First-principles data

1. InZr₄Te₈ (space group R-3m), neutral interstitial C atom, 26-atom cell: DFT (PBEsol) density of electronic states g(E) within roughly 0.4 eV on either side of the Fermi level 0.345 states/eV per atom
2. Ga₃AlMg₂S₄Se₄ (space group P1): TASK (remark: doubtful) hole effective mass (harmonic mean over directions) 1.277 m0
3. CuAg₄ (space group P4/mmm): r2SCAN+rVV10 average volume per atom 15.8 Å³ per atom
4. IrN2 (space group P21/c): AM05 (remark: doubtful: it includes the strain energy of another functional's geometry) ΔEf 0.30 eV atom⁻¹
5. zinc-blende cadmium telluride, Nb-for-Cd substitution, 12.5% Nb: DFT (PBEsol) net magnetic moment of the simulation cell (spin only) 2.926 Bohr magnetons, largest on-site spin moment 1.671 Bohr magnetons
6. Pt4AuSn (space group P21/m), (001) surface, 20.8 Å film: r2SCAN+SOC density of electronic states g(E) within roughly 0.2 eV on either side of the Fermi level 0.625 states/eV per atom
7. Ti₃Zr₃SiAs₂ (space group P-62m): DFT (PBEsol) calculated electronic band gap 0.00 eV
8. Pt₃TaS₄Se₄ (space group P3m1), neutral Pt-site vacancy (site 1 of 3), 36-atom cell, from the pure elements: r2SCAN+SOC (remark: doubtful: it includes the strain energy of another functional's geometry) E_f 3.98 eV
9. La2ScInO6 (space group P21/c), (010) surface, 8.5 Å film: HSE06 hybrid DFT electron affinity 2.42 eV
10. chromium triiodide (space group P-31m), neutral I-site vacancy, 24-atom cell: PBEsol+DMFT largest long-lived d-shell local moment in the paramagnetic state 3.802 Bohr magnetons, largest unscreened (instantaneous) d-shell local moment 3.937 Bohr magnetons
11. Zr5Ir3 (space group P63/mcm), Rh substituting for Ir, 1 in 12: DFT (PBEsol) substitution energy 0.32 eV
12. Nb₂Ti₂CN₃ (space group P4/mmm), neutral Nb on the Ti site (next to 6 N), 32-atom cell, from the pure elements: DFT-LDA (remark: doubtful: it includes the strain energy of another functional's geometry) E_f 1.29 eV